Simulation summary

PBEsol at r²SCAN's lattice predicts that a C_Si-P_Si pair in 4H-SiC (4H polytype, -1 charge state, C1 symmetry) (remark: further local modes may be missing) has a length of the shortest P–C bond at the defect center of 1.713 angstrom and a mean C–C distance (defect C to 3 neighbours) of 1.577 angstrom.